Simulation summary

reaction Hf(cyclo[CCHCHCHCH])(CH3)2(Cp)* → Hf(CH3)2(Cp)* + cyclo[CCHCHCHCH]* on Hf/N-terminated HfN(100) / harmonic transition-state theory on optB88-vdW//rev-vdW-DF2 (remark: the same calculation in rev-vdW-DF2 missed its lab check on barriers; a much lower path may exist) / log10 of the forward rate constant in s⁻¹ (200 °C) -12.3 / log10 of the forward rate constant in s⁻¹ (300 °C) -7.9 / log10 of the forward rate constant in s⁻¹ (400 °C) -4.8 / log10 of the backward rate constant in s⁻¹ (300 °C, per site at unit coverages) -6.6
amorphous In-Ga oxide (In:Ga = 2:1), O atom (bonded to 3 In and 1 Ga; 3.79 Å from the defect) (the lower in coupling of 2 such) at interstitial H (charge +1; as a hydroxyl; nearest metals In at 2.5 Å, In at 2.6 Å, In at 2.8 Å, Ga at 2.8 Å and In at 3.1 Å) / LAK on r²SCAN geometries (remark: such values missed their lab check; a learned potential made the glass; the sign means little, as η is near 1) / quadrupole coupling C_Q of ¹⁷O -1.74 MHz
the reaction Ru(C2H5)Cp(CO)2* → Ru(CH3CH)Cp(CO)2* + H* on Ru(10-15) precovered with 8.9 O per nm², 1.69 nm² cell / rev-vdW-DF2 (remark: this method missed its lab check on clean surfaces' barriers; the layer rearranges into a higher form than its reference, and a lower one may exist; the layer has a lower arrangement that the search missed; the search may have missed a lower arrangement of the layer) / activation barrier from the adsorbed reactant 0.93 eV
nickel monosilicide (Pnma), random distribution of Sn on the Si sublattice, Si-site fraction 12%, overall site fraction 6.2/100 / r²SCAN on PBEsol geometries / rough share of the projected density of states at the Fermi level (on Ni) 79 % / rough share of the projected density of states at the Fermi level (on Si) 17 % / rough share of the projected density of states at the Fermi level (on Sn) 5 %
adsorbed CH₃NC(CH₃)NCH₂ on Co/Si-terminated CoSi₂(110) / detailed balance with unit sticking on r²SCAN+rVV10//rev-vdW-DF2 (remark: the same calculation in rev-vdW-DF2 missed its lab check on binding energies) / log10 of the desorption rate constant in s⁻¹ (200 °C) -19.3 / log10 of the desorption rate constant in s⁻¹ (300 °C) -12.5 / log10 of the desorption rate constant in s⁻¹ (400 °C) -7.8
transition state for the protolysis reaction RhF₆ + (CH₃)₃CNH₂ → Rh((CH₃)₃CNH)F₅ + HF in the gas phase, quartet (S = 3/2) route / ωB97X-D3(BJ) / Rh-F distance (breaking bond) 2.75 Å / Rh-F Mayer bond order (breaking bond) 0.16 / H-N distance (breaking bond) 1.61 Å / H-N Mayer bond order (breaking bond) 0.12 / Rh-N distance (forming bond) 2.75 Å / Rh-N Mayer bond order (forming bond) 0.19
4H-carborundum (P6₃mc), (S(C)–S(C)) defect complex, 4H structure, net charge 0, on one carbon site having 4 silicon atoms 1.89 Å away and another having 4 between 1.88 and 1.90 Å away / r2SCAN meta-GGA (remark: such values missed their lab check) / initial-state C 1s binding-energy shift from the perfect crystal (mean over 2 atoms 2.7 Å from the defect's centre) 0.11 eV / initial-state C 1s binding-energy shift from the perfect crystal (mean over 2 atoms 2.8 Å from the defect's centre) -0.01 eV / initial-state C 1s binding-energy shift from the perfect crystal (one atom 3.5 Å from the defect's centre) 0.27 eV / initial-state C 1s binding-energy shift from the perfect crystal (one atom 3.9 Å from the defect's centre) -0.07 eV / initial-state C 1s binding-energy shift from the perfect crystal (one atom 4.2 Å from the defect's centre) 0.25 eV / initial-state C 1s binding-energy shift from the perfect crystal (one atom 4.7 Å from the defect's centre) 0.28 eV
gaseous BHEt2, name: diethylborane / binary-encounter-Bethe (BEB) theory on Hartree-Fock orbitals with an ωB97M-V threshold (remark: this method missed its lab check) / peak total electron-impact ionization cross section 13.4 Å²
copper (Fm3̄m), Ni-P complex formed by replacing two Cu atoms with one Ni and one P, 108 atoms in the defect-free supercell / PBEsol on rescaled r²SCAN geometries (remark: not checked against measurements; may not be converged with the k-mesh; only an order of magnitude, with no vibrational entropy) / log10 of the equilibrium pairing constant (the pairs' concentration over the product of the lone atoms', all per host atom, in dilute solution at 100 °C) 3.1 / log10 of the equilibrium pairing constant (the pairs' concentration over the product of the lone atoms', all per host atom, in dilute solution at 400 °C) 2.3
a-In–Ga–Zn–O with cation ratio In:Ga:Zn = 5:1:6, O atom (bonded to 3 In and 1 Zn; 2.69 Å from the defect) at interstitial H (charge -1; as H on metal; nearest metals Zn at 1.7 Å, Zn at 1.9 Å, In at 2.3 Å, Zn at 2.5 Å and Zn at 3.1 Å) / r2SCAN meta-GGA (remark: not checked against measurements; a learned potential made the glass; usually not the lowest form at this charge; includes a lasting rearrangement of the glass; without the cell's charged background, about 0.2 eV higher per unit of positive charge; with the core hole its sign may differ) / initial-state O 1s binding-energy shift (relative to its element's mean in the defect-free film) -0.02 eV / initial-state O 1s binding-energy shift (relative to the same atom without the defect) -0.33 eV
fluorinated rutile SnO₂(110) surface with F coverage of 9.3 nm⁻², ligand transfer F* + AlCl(CH3)2 → Cl* + AlF(CH3)2, which hands Cl to a top Sn atom (originally bonded to 5 O and 1 F), A = 1.29 nm² per surface cell / RPBE//r²SCAN+rVV10 (remark: not checked against measurements; other bonds change too; sensitive to the slab's thickness) / reaction energy (from the separated reactants to the separated products) -0.29 eV
non-crystalline SiO₂ of normal mass density from a bond-switching simulation, reaction Si-O + HCl → Si-Cl + H-O of one molecule with one Si-O bond, one site chosen for a low-lying TS, d(Si–O) = 1.64 Å, ∠Si–O–Si = 113°, 4 O on the attacked Si, 2 Si on the leaving O / r²SCAN on r²SCAN+rVV10 geometries (remark: barely checked against measurements; the glass is a bond-switching model; probably about 0.2 eV too low, to judge by coupled cluster on molecules) / transition-state energy (relative to the free gas and the empty glass) 0.97 eV / activation barrier (from the molecule's lowest state beside the bond) 1.03 eV
clean β-Ga₂O₃(010) slab, C atom (bonded to 3 H and Si; one of 3 alike) of intact adsorbed SiMe3(NMe2), adsorbate coverage of 0.73 per nm² / HSE06 ΔSCF on r²SCAN+rVV10 geometries (remark: its lab check passed, but had no case like this; the surface is metastable, as it has a lower form) / core-level C 1s binding energy (from the vacuum level of the adsorbate-free surface, calibrated to one measured line) 290.13 eV
amorphous GeSe network, one Ar atom, deepest energy well in a single cell, centered 3.36 Å from the closest atom of the undisturbed matrix, with a closest contact of 3.46 Å between Ar and Se / rev-vdW-DF2 on r²SCAN+rVV10 geometries (remark: not checked against measurements; a learned potential made the glass) / solution energy (from the free gas, negative if bound) -0.17 eV
bcc W Σ3 (112)[11̄0] coherent twin boundary with Mo at the boundary, 1.36 solute atoms/nm² / DFT (PBEsol) (remark: the same calculation in r2SCAN missed its lab check) / segregation energy from its most stable site in bulk W (negative if bound) (most stable site) -0.04 eV
IrAl (Pm3̄m), Pt diffusing by the vacancy mechanism, on the Al sublattice, in a pair with one Al vacancy / PBEsol on r²SCAN geometries (remark: not checked against measurements; may not be converged with the cell's size) / solute-vacancy binding energy (positive if they attract) -0.25 eV
zinc-blende ZnS(110) with mixed molecular and dissociated H₂S, one per top Zn, one third as SH and H, Si atom (in C5H16NSi, which has no bond to the surface; bonded to 3 C and N) of reacted SiMe3(NMe2) (turned into C5H16NSi (with H from the slab, with no bond to the surface)), adsorbate coverage of 0.82 per nm² / HSE06 ΔSCF on r²SCAN+rVV10 geometries (remark: not checked against measurements; the surface is metastable, as it has a lower form; other products may be lower) / core-level Si 2p3/2 binding-energy shift (relative to Si bonded to N and 3 C in gaseous SiMe3(NMe2)) 1.35 eV
gas-phase protonolysis of (EtCp)Rh(CO)2 by CH₃SH, giving Rh(CH₃S)(CO)₂ and EtCpH, EtCpH: 1-ethylcyclopentadiene / transition-state theory with Eckart tunneling on ωB97M-V//ωB97X-D3(BJ) (remark: this method missed its lab check on rates; part of the path wasn't followed, so the barrier may be higher) / log10 of the reaction probability per collision (100 °C, high-pressure limit) -17.0 / log10 of the reaction probability per collision (200 °C, high-pressure limit) -14.6 / log10 of the reaction probability per collision (300 °C, high-pressure limit) -13.1 / log10 of the reaction probability per collision (400 °C, high-pressure limit) -11.9
gaseous Pd(NH2)(hfac)⁺, doublet, cation of: amido(hexafluoroacetylacetonato)palladium / ωB97X-D3(BJ) / Hirshfeld charge on the Pd atom 0.84 e / Hirshfeld charge on the amido ligand 0.22 e / Hirshfeld charge on the hexafluoroacetylacetonato ligand -0.06 e / Hirshfeld spin population on the Pd atom 0.16 / Hirshfeld spin population on the amido ligand 0.83 / Hirshfeld spin population on the hexafluoroacetylacetonato ligand 0.01
reaction Ru(acac)3* → Ru(acac)2* + acac* on Al-terminated RuAl(100) precovered with 11.2 H per nm², 1.61 nm² cell, acac: acetylacetonate / rev-vdW-DF2 (remark: this method missed its lab check on clean surfaces' barriers; any barrier to entering the layer is left out) / energy of the transition state relative to the gas-phase reactant -4.37 eV
reaction Al(acac)(CH3)2* → Al(acac)(CH3)* + CH3* on Al-terminated Ni2Al3(10-11), acac: acetylacetonate / r²SCAN+rVV10//rev-vdW-DF2 (remark: the same calculation in rev-vdW-DF2 missed its lab check) / activation barrier from the adsorbed reactant 0.34 eV / energy of the transition state relative to the gas-phase reactant -2.62 eV
titanium monosilicide (Pnma), iridium impurity atoms dissolved, chemical-potential range limited by precipitation of the pure elements or by vacancies forming spontaneously, without other compounds as competing phases / optB86b-vdW on r²SCAN geometries (remark: the same calculation in r2SCAN missed its lab check; this route is in doubt) / equilibrium activation energy of diffusion by Si vacancies, from its most stable site (Ti-rich) 3.63 eV / equilibrium activation energy of diffusion by Si vacancies, from its most stable site (Si-rich) 5.73 eV
Re migration along the Ti-terminated Ir(111)/TiN(111) coincidence interface, commensurate 16:13 interface supercell, rotated 13.9°, TiN strained 0.8%/0.8% / r2SCAN meta-GGA (remark: this method missed its lab check; an idealized interface; metastable, as the host can rebuild around the defect; not relaxed in its magnetic state) / migration barrier of the pair of substitutional Re and a vacancy on Ir sites (along [-101]) 3.35 eV / migration barrier of the pair of substitutional Re and a vacancy on Ir sites (along [1-21]) 3.35 eV
Pca2_1 Hf₀.₅Zr₀.₅O₂(001) ferroelectric capacitor with Si-terminated WSi₂(001) electrodes under short-circuit boundary conditions, 8 cation planes thick, ordered alloy, tetragonal WSi2 strained to fit the film, abrupt single-domain model, polarization counted from cubic fluorite / LDA on r²SCAN+rVV10 geometries (remark: the same calculation in HSE06 missed its lab check) / electron barrier (interface that the polarization points toward) 1.96 eV
a-In–Ga–Zn–O with cation ratio In:Ga:Zn = 2:3:1, O atom (of a hydroxyl; neighbours Ga at 1.94 Å (which has 5 O), Zn at 2.04 Å (6 O); H at 0.981 Å; 0.98 Å from the defect) at interstitial H (charge -1; as a hydroxyl; nearest metals Ga at 2.4 Å, Zn at 2.6 Å, In at 2.8 Å, Ga at 3.0 Å and Ga at 3.1 Å) / r2SCAN meta-GGA (remark: not checked against measurements; a learned potential made the glass; metals trap two of the electrons, and in HSE06 such forms are almost never as stable as charge +1; includes a lasting rearrangement of the glass; without the cell's charged background, about 0.2 eV higher per unit of positive charge; with the core hole its sign may differ) / initial-state O 1s binding-energy shift (relative to its element's mean in the defect-free film) 0.04 eV / initial-state O 1s binding-energy shift (relative to the same atom without the defect) 0.61 eV
clean β-Si₃N₄(101̄0) slab, surface Si atom (bonded to 3 N, and to Cl of the adsorbate; 0.2 Å above the adsorbate-free surface's top heavy atom) beside intact adsorbed SiCl4, adsorbate coverage of 0.76 per nm² / r²SCAN ΔSCF on r²SCAN+rVV10 geometries (remark: its lab check passed, but had no case like this; at best metastable, as a reacted form is lower) / core-level Si 2p3/2 binding energy (from the vacuum level of the adsorbate-free surface, calibrated to one measured line) 108.29 eV / core-level Si 2p3/2 binding-energy shift (relative to the substrate's own line) 0.90 eV / initial-state part of the Si 2p3/2 shift (relative to the substrate's own line) 0.90 eV / final-state (screening) part of the Si 2p3/2 shift (relative to the substrate's own line) 0.00 eV
Al(CH₃CH(CH₂)CH₃)2Cl/NiAl(100) (Al-terminated) / detailed balance with unit sticking on RPBE//rev-vdW-DF2 (remark: the same calculation in rev-vdW-DF2 missed its lab check on binding energies) / log10 of the desorption rate constant in s⁻¹ (200 °C) 10.9 / log10 of the desorption rate constant in s⁻¹ (300 °C) 12.2 / log10 of the desorption rate constant in s⁻¹ (400 °C) 13.1
aqueous conversion of [WO(C2O4)(OH)(H2O)2] (distorted octahedral, doublet, ligand bound by 2 carboxyl O) to [WO(C2O4)(OH)(H2O)] (trigonal bipyramidal, doublet, ligand bound by 2 carboxyl O), balanced by liquid water; ligand, in any protonation state: oxalate / LC-ωPBE-D3(BJ)/SMD//B3LYP-D4 with no outer waters (remark: not checked against measurements) / standard Gibbs energy change at 25 °C 13.6 kJ/mol
gaseous HfCl3(dmp), name: trichloro(3-dimethylaminopropyl)hafnium / binary-encounter-Bethe (BEB) theory on G0W0 levels//ωB97X-D3(BJ) (remark: not checked against measurements) / total electron-impact ionization cross section at 10 eV 0.0794 Å² / total electron-impact ionization cross section at 12 eV 0.799 Å² / total electron-impact ionization cross section at 15 eV 4.63 Å² / total electron-impact ionization cross section at 20 eV 11.9 Å² / total electron-impact ionization cross section at 30 eV 22.0 Å² / total electron-impact ionization cross section at 50 eV 29.8 Å²
Al(C₂H₅)₃ on θ-CuAl₂(001), Al-terminated, precovered with hfac at 2.2 nm⁻², 1.83 nm² cell, hfac: hexafluoroacetylacetonate / rev-vdW-DF2 (remark: this method missed its lab check on clean surfaces; the layer rearranges into a lower form than its reference; the search may have missed a lower arrangement of the layer; the clean surface's cell may differ in width; it binds differently on the clean surface) / change in adsorption energy from the clean surface (positive if weaker) 0.53 eV
bare AlN(101̄0) surface with no adsorbates, band of the antisymmetric C-H stretch of CH3 bonded to N (the highest in wavenumber of 3 such; one mode per cell) at the reacting site after the step Hf(NMe2)4 → Hf(NMe2)3* + NMe2*, A_cell = 0.9 nm² / HSE06-D3(BJ) (remark: the product may have lower forms) / mean length of the stretching bonds 1.091 Å
H_i defect in amorphous In-Ga oxide, cation ratio In:Ga = 1:5, site mean / HISS + transition-state theory with r²SCAN prefactors (remark: a learned potential made the glass; not checked against measurements; leaves out hops that are too fast for the theory, which lowers the mean) / log10 of the lowest-barrier hop's rate per second (charge +1, the proton moves to another O, at 100 °C) 2.3